Calculations on a tungsten–selenium divacancy (V_{W}–V_{Se}) in 2H-WSe2 (P63/mmc, hexagonal) (2H polytype, at the measured lattice, charge 0) with r²SCAN (remark: such values missed their lab check, which had only other elements) yield an initial-state Se 3d core-level binding-energy shift relative to the perfect crystal, averaged over 4 atoms 4.2 Å from the defect center of 0.27 eV.